r2SCAN meta-GGA gives GaAgSeSO8 (Cm, monoclinic) (remark: doubtful: the cell is unstable against strain in DFT) a Voigt–Reuss–Hill shear modulus of 27.76 GPa, a modulus of elasticity (Hill average) of 70.92 GPa, a Poisson's ratio (Voigt–Reuss–Hill average) of 0.278, a vL (polycrystal) of 4.473 km/s, a transverse sound velocity vt of the polycrystalline aggregate of 2.482 km/s and a Debye temperature (elastic) of 351.9 K.

DFT (PBEsol) predicts that TiZrMgO5 (C2/m, monoclinic) has a Voigt–Reuss–Hill shear modulus of 61.32 GPa, a modulus of elasticity (Hill average) of 162.9 GPa, a Poisson's ratio (Voigt–Reuss–Hill average) of 0.328, a vL (polycrystal) of 7.654 km/s and a transverse sound velocity vt of the polycrystalline aggregate of 3.870 km/s.